Task: estimate the r2SCAN meta-GGA result for BeGaSiN3 (Cc, monoclinic).
Answer: density 4.44 g/cm³, energy above competing phases 29 meV/atom and cohesive energy 5.40 eV/atom